First-principles data

- zirconium nitride in Fm-3m, No. 225, lattice parameters set to TiN values: DFT (PBEsol) elastic modulus C44 130.8 GPa